Calculated properties

| Compound | Space group | System | Functional | Remark | Electron affinity [eV] |
|---|---|---|---|---|---|
| Cd3ZnS2Te2 | P3m1 | (11-20) surface, 6.4 Å thick film | PBEsol+D3(BJ) | - | 3.91 |
| BaVF6 | R-3 | (11-20) surface, 3.7 Å thick film | r²SCAN | - | 5.34 |
| calcium zirconate | Cmcm | (010) surface, 20.7 Å thick film | HSE | - | 1.14 |
| KGaSe2 | C2/c | (001) surface, 16.1 Å film | HISS | - | 2.45 |
| SnGeSeTe | R3m | (11-20) surface, 4.2 Å thick film | GGA-PBEsol | - | 3.94 |
| Ag2CdSiS3Te | Cm | (010) surface, 15.7 Å thick film | rev-vdW-DF2 | - | 4.66 |
| InAl4N5 | I-4 | (100) surface, 3.5 Å thick film | PBEsol+D3 | - | 5.32 |
| In4GaAs5 | I-4 | (100) surface, 19.0 Å thick film | WC | - | 3.78 |
| Cs2KI3 | P-3m1 | (11-20) surface, 5.2 Å thick film | r²SCAN | - | 1.15 |
| Y2MnAsO8 | I-4m2 | (100) surface, 3.5 Å thick film | GGA-PBEsol | - | 4.65 |
| iron indium selenide | I-42m | (101) surface, 5.1 Å thick film | r2SCAN+rVV10 | - | 4.61 |
| SrSnTeO6 | P312 | (11-20) surface, 10.7 Å film | GGA-PBEsol | - | 5.15 |
| Mg3MnO4 | I4/mmm | (100) surface, 8.5 Å film | BEEF-vdW | not the ground state | 2.47 |
| GeSi5 | R32 | (10-11) surface, H-terminated 11.1 Å slab | LDA | - | 3.35 |
| BiAsS3 | Pnma | (010) surface, 3.8 Å thick film | HSE | - | 3.13 |
| SrCaTi2O6 | I-42m | (100) surface, 8.1 Å thick film | vdW-DF2 | - | 3.87 |
| PdCuBr6 | C2/m | freestanding sheet, 1L | r2SCAN+D3(BJ) | - | 5.98 |
| Sr2OPo | P4/nmm | (001) surface, 9.5 Å thick film | HISS | - | 1.79 |
| Al2MoO6 | P42/mnm | (001) surface, 17.1 Å film | r2SCAN-L | - | 3.91 |
| MoReS4 | - | freestanding sheet | GGA-PBEsol | - | 4.38 |
| MgZrSb2 | P-3m1 | (10-10) surface, 7.1 Å thick film | r2SCAN+SOC | - | 4.68 |
| Sn3S4Se2 | C2/m | freestanding sheet, 1L | LDA | - | 5.43 |
| potassium cyanide | Pmmn | (001) surface, 5.3 Å thick film | PBEsol+D3(BJ) | - | 1.10 |
| CdHgSeTe | Pmc2_1 | (010) surface, 7.7 Å thick film | HISS | - | 3.91 |
| BaSnCuSe3 | P2_1/m | (010) surface, 8.3 Å thick film | r²SCAN | - | 3.42 |
| zircon-type lutetium orthovanadate | - | (100) surface, 3.5 Å thick film | HSE | - | 3.11 |
| gadolinium oxide | - | thin film exposing the (11-20) face, thickness of about 7 Å, with substitution of the outermost Gd by Ga | r²SCAN | - | 4.57 |
| Bi2SO6 | C2/c | (001) surface, 15.6 Å thick film | GGA-PBEsol | - | 2.67 |
| LaYSc2O6 | Pmn2_1 | (010) surface, 11.5 Å thick film | r²SCAN | - | 1.72 |
| fergusonite gadolinium niobate | - | (110) surface, 14.4 Å thick film | HSE | - | 1.17 |
| GaBiTe2 | R-3m | (10-10) surface, 7.6 Å thick film | r²SCAN | - | 4.20 |
| CdCo2F6 | P-31m | (10-10) surface, 4.5 Å film | HSEsol | - | 3.16 |